Simulation summary

dissociation of adsorbed HCOOH into adsorbed CHOH and O on Ir(111) at an EtCp precoverage of 1.2 nm⁻², surface cell area 1.61 nm² by RPBE//rev-vdW-DF2 (remark: the reactant is unbound in this method, so this means little) → forward barrier Ea,fwd, referenced to the adsorbed reactant 0.96 eV
*CH₃CH(CH₃)OH → *CH₃C(CH₃)OH + *H on PF₃*-precovered Ru(0001), 2.9 PF₃* nm⁻², surface cell area 1.02 nm² by optB88-vdW//rev-vdW-DF2 (remark: the same calculation in rev-vdW-DF2 missed its lab check on clean surfaces' barriers) → forward barrier Ea,fwd, referenced to the adsorbed reactant 0.93 eV, ΔETS relative to the clean surface (gas-phase reference for both) -0.25 eV
reaction MoO₂(acac)2* → MoO(acac)2* + O* on Mo(110) precovered with 14.3 Zn per nm², 1.75 nm² cell, acac: acetylacetonate by RPBE//rev-vdW-DF2 (remark: the reactant is unbound in this method, so this means little) → forward barrier Ea,fwd, referenced to the adsorbed reactant 2.10 eV
the reaction CH3OH* → CH2OH* + H* on Rh(211) precovered with 1.7 acac per nm², 1.78 nm² cell, acac: acetylacetonate by r2SCAN+rVV10//rev-vdW-DF2 (remark: the same calculation in rev-vdW-DF2 missed its lab check on clean surfaces' barriers; the barrier may be too high, as the path starts above the reactants' lowest state; the slab's lower magnetic state isn't used) → forward barrier Ea,fwd, referenced to the adsorbed reactant 0.76 eV, reverse barrier referenced to the products adsorbed separately 0.95 eV
the reaction CH2CHCH* → CHCHCH* + H* on Al/Cu-terminated θ-CuAl2(101) by RPBE//rev-vdW-DF2 (remark: the surface itself rearranges) → forward barrier Ea,fwd, referenced to the adsorbed reactant 1.16 eV
breakdown of CCHCHCCHC already adsorbed on Al/Ru-terminated RuAl(110) into CCHCHC* and CHC* by rev-vdW-DF2 (remark: this method missed its lab check) → forward barrier Ea,fwd, referenced to the adsorbed reactant 1.15 eV
H abstraction from adsorbed AlH₂(N(CH₃)₂), giving AlH(N(CH₃)₂)* + H*, on Al-terminated NiAl(100) by r2SCAN+rVV10//rev-vdW-DF2 (remark: the same calculation in rev-vdW-DF2 missed its lab check) → forward barrier Ea,fwd, referenced to the adsorbed reactant 0.47 eV, Ea,app (from the gas-phase reactant) -2.99 eV